Computed values

compound; space group; case; functional; remark; result
hydrolytic cleavage of the tantalum–oxygen bond of the Ta2O5 model compound TaO(OH)2-OTaO(OH)2 by H3O⁺ in aqueous acid; -; no further explicit waters, etchant at 1 mol/L, hydrolysis; B3LYP-D4/C-PCM; "this method missed its lab check; the metal has fewer neighbors than in many solids, so may react far more easily than its film; the metal may hold too few waters; with so few waters the separated reactants lie too high, so the etchant seems too reactive; ωB97M-V's barriers on metals are below measured ones; forms with a further bridge, which can be much lower, were left out"; rise in G at 25 °C evaluated between the same two points as the ωB97M-V barrier 48.7 kJ mol⁻¹
gas-phase dissociative ionization e⁻ + Zr(NEtMe)3 → Zr(NEtMe)2 + NEtMe⁺ (rearranged) + 2 e⁻; -; -; B2GP-PLYP-D3(BJ)//ωB97X-D3(BJ); "not checked against measurements; a ground state's spin is unsure"; thermochemical onset at 0 K 9.13 eV
SiI3CH2CHCH2 adsorbed on Si-terminated PtSi(011) (axes b < a < c); -; -; detailed balance with unit sticking on r2SCAN+rVV10//rev-vdW-DF2; the same calculation in rev-vdW-DF2 missed its lab check on binding energies; "base-10 logarithm of the desorption rate constant in s⁻¹ at 200 °C -4.6; base-10 logarithm of the desorption rate constant in s⁻¹ at 300 °C -0.3; base-10 logarithm of the desorption rate constant in s⁻¹ at 400 °C 2.7"
Y,Nb co-doped antipolar orthorhombic Pbca ZrO2 with 3.12% Y and 3.12% Nb on the cation sites; -; fully relaxed, single Zr30YNbO64 SQS; PBEsol; not checked against measurements; E − E_Pca2_1 -11.4 meV per formula unit
H-transfer step from adsorbed CH3C to the Mo(111) surface, CH3C* → CH2C* + H*; -; -; rev-vdW-DF2; not checked against measurements; reaction energy with each species adsorbed separately -0.29 eV
F atom loss from gaseous GaH2F to form GaH2; -; -; B2GP-PLYP-D3(BJ)//ωB97X-D3(BJ); not checked against measurements; energy required to break the bond at T = 0 K 5.70 eV
wurtzite AlN; P63mc; O on N's site next to Y on Al's site, in its lowest form at each charge; DD-r2SCAN; not checked against measurements; "lowest eigenvalue of the elastic dipole tensor in charge state -1, with the Fermi level at the VBM (positive for lattice expansion) 15.7 eV; elastic dipole P_mid (intermediate eigenvalue, positive for outward expansion of the crystal), charge -1, E_F = VBM 28.6 eV; P_1 in the -1 charge state for E_F = E_v (elastic dipole principal values ordered P_1 ≥ P_2 ≥ P_3, positive for dilatation of the crystal) 30.1 eV"
the reaction Ni(CH2CHCH)(Cp)* → Ni(Cp)* + CH2CHCH* on Ni/Si-terminated NiSi(111); -; -; rev-vdW-DF2; -; "breaking Ni-C bond distance at the TS 3.07 angstrom; modulus of the imaginary harmonic frequency of the transition structure on a rigid slab 35 cm-1; q_Bader(ads) at the TS -2.15 e; change in forward activation energy on including zero-point energy -0.01 eV"
wurtzite Al0.67Sc0.33N alloyed with Y at 8.33% of the cation sites; -; (0001) film, ε_xx = ε_yy = -3%, single SQS cell (Al28Sc16Y4N48); r2SCAN+rVV10; -; "effective coordination number around N 3.7; mean bond length around N 1.948 angstrom"
B1 MgO; -; stress-free, space group Fm-3m, pseudocubic axes a ≤ b ≤ c; PBEsol on r2SCAN+rVV10 geometries; this method missed its lab check; "a-axis high-frequency permittivity ε_∞ 3.15; optical dielectric constant along the b axis 3.15; ε_∞ along c 3.15"
Q³ α-cristobalite SiO2(101) surface (4.9 SiOH nm⁻²); -; gain peak (mostly the antisymmetric Si-O stretch of O bonded to two Si) in the infrared difference spectrum (after less before, reacting groups only, field normal to the surface, 20 cm-1 line width) of the step O-H* + SiPh(OMe)3 → O-SiPh(OMe)2* + MeOH, 1.6 nm² surface cell; r2SCAN+rVV10; "not checked against measurements; the product may have lower forms"; IR intensity gain per cell, expressed as a single line of equal peak height 270 km/mol
4H-SiC; P6_3mc; carbon interstitial neighboring a boron dopant on a silicon site (C(i)–B(Si)), 4H polytype, charge -1, Cs symmetry, local vibrational mode: the 2nd highest of 3; r²SCAN; -; "vibrational frequency in the harmonic approximation 1042 cm-1; harmonic vibrational frequency with the defect's ¹¹B replaced by ¹⁰B 1067 cm-1; harmonic frequency with ¹³C replacing one ¹²C atom 1.57 Å from the defect's B 1029 cm-1"
polar orthorhombic (Pca21) ZrO2 with Sm on 12.5% of the cation sites and compensating vacancies on 3.12% of the O sites; -; stress-free, one quasi-random Zr28Sm4O62 cell, single domain, axis 1 the long one and 3 along the polarization as counted from fluorite; r²SCAN; "not checked against measurements; a more distorted form of the stress-free polar phase is lower"; "elastic tensor component C44 68 GPa; elastic tensor component C55 61 GPa; elastic tensor component C66 92 GPa"
ilmenite-structured CaHfO3; -; vanishing stress tensor; r2SCAN+rVV10; "not checked against measurements; the ilmenite-type cell's phonons weren't tested"; E − E_perovskite 200.4 meV per formula unit
beta-Ga2O3; C2/m; Na on Ga's site, in its lowest form at each charge; HSEsol; not checked against measurements; "lowest eigenvalue of the elastic dipole tensor in charge state -2, with the Fermi level at the VBM (positive for lattice expansion) 9.6 eV; elastic dipole P_mid (intermediate eigenvalue, positive for outward expansion of the crystal), charge -2, E_F = VBM 10.6 eV; P_1 in the -2 charge state for E_F = E_v (elastic dipole principal values ordered P_1 ≥ P_2 ≥ P_3, positive for dilatation of the crystal) 12.1 eV"
elementary step CCHCH2CCCH2CHC* + O* → CCHCH2CCCHCHC* + OH* on Rh(211); -; -; harmonic transition-state theory on RPBE//rev-vdW-DF2; -; "log10 of the site-normalized forward rate constant in s⁻¹ at unit coverages, 200 °C 3.0; log10 of the site-normalized forward rate constant in s⁻¹ at unit coverages, 300 °C 4.8; log10 of the site-normalized forward rate constant in s⁻¹ at unit coverages, 400 °C 6.0; lg(k_rev/s⁻¹) at 300 °C, site-normalised, unit coverages -1.1"